First-principles data

Formula & Symmetry & Method & Result \\
\hline
Ni$_2$NbSi$_2$ & No. 139 & DFT (PBEsol) & second-order elastic constant C$_{33}$ 333.1 GPa; second-order elastic constant C$_{44}$ 91.03 GPa; ν$_{VRH}$ 0.317; polycrystalline longitudinal sound velocity 6.824 km/s; v$_t$ (polycrystal) 3.532 km/s; Debye characteristic temperature from elastic data 505.0 K \\
TiTaSi$_2$C$_4$ & No. 156 & DFT (PBEsol) & second-order elastic constant C$_{33}$ 361.8 GPa; second-order elastic constant C$_{44}$ 42.61 GPa; ν$_{VRH}$ 0.327; polycrystalline longitudinal sound velocity 7.248 km/s; v$_t$ (polycrystal) 3.678 km/s; Debye characteristic temperature from elastic data 537.5 K \\
Al$_4$Cu$_2$RuIr & No. 156 & DFT (PBEsol) & second-order elastic constant C$_{33}$ 273.9 GPa; second-order elastic constant C$_{44}$ 47.41 GPa; ν$_{VRH}$ 0.361; polycrystalline longitudinal sound velocity 5.385 km/s; v$_t$ (polycrystal) 2.514 km/s; Debye characteristic temperature from elastic data 346.9 K \\
AuNb$_2$Ta$_3$ & No. 123 & DFT (PBEsol) & second-order elastic constant C$_{33}$ 280.1 GPa; second-order elastic constant C$_{44}$ 54.68 GPa; Drude plasma energy ħω_p averaged over directions 5.250 eV; ħω_p,ab 5.812 eV; c-axis Drude plasma frequency 3.889 eV; bulk resistivity × MFP, directional mean 8.864 10⁻¹⁶ Ω m² \\
tetragonal SiS2 & I-42d & DFT (PBEsol) & second-order elastic constant C$_{33}$ 47.69 GPa; second-order elastic constant C$_{44}$ 32.22 GPa; ν$_{VRH}$ 0.211; polycrystalline longitudinal sound velocity 4.727 km/s; v$_t$ (polycrystal) 2.859 km/s; Debye characteristic temperature from elastic data 337.4 K \\
Zn$_2$GeSiP$_4$ & No. 82 & DFT (PBEsol) & second-order elastic constant C$_{33}$ 135.4 GPa; second-order elastic constant C$_{44}$ 68.62 GPa; ν$_{VRH}$ 0.248; polycrystalline longitudinal sound velocity 6.425 km/s; v$_t$ (polycrystal) 3.718 km/s; Debye characteristic temperature from elastic data 458.9 K \\
trigonal calcium yttrium copper germanide (CaYCu$_2$Ge$_2$) & P$\bar{3}$m1 & SG4 & second-order elastic constant C$_{33}$ 80.52 GPa; second-order elastic constant C$_{44}$ 50.20 GPa; ν$_{VRH}$ 0.224; polycrystalline longitudinal sound velocity 4.944 km/s; v$_t$ (polycrystal) 2.948 km/s; Debye characteristic temperature from elastic data 364.1 K \\
SnInIr$_2$ & No. 123 & DFT (PBEsol) & second-order elastic constant C$_{33}$ 283.9 GPa; second-order elastic constant C$_{44}$ 47.82 GPa; Drude plasma energy ħω_p averaged over directions 6.152 eV; ħω_p,ab 5.082 eV; c-axis Drude plasma frequency 7.866 eV; bulk resistivity × MFP, directional mean 12.14 10⁻¹⁶ Ω m² \\